- CrV<sub>3</sub>Sb<sub>2</sub>(PO<sub>4</sub>)<sub>6</sub> (#1): r2SCAN+U Cr 3d orbital occupancy per atom 4.0, Cr 3d-band center vs. VBM (occupied states) -3.45 eV, V 3d orbital occupancy per atom 3.0, V 3d-band center vs. VBM (occupied states) -2.38 eV, Sb 5s orbital occupancy per atom 1.8, Sb 5s-band center vs. VBM (occupied states) -7.73 eV
- Ba<sub>3</sub>YFe<sub>2</sub>O<sub>9</sub> (#156): HSE06 theoretical electronic band gap 1.33 eV